Simulation summary

Q: What does HSE06 hybrid DFT give for In2ScN3 (Immm)?
A: The calculated widest gap near the Fermi level is 1.840 eV and the calculated gap between filled and empty levels is 1.840 eV.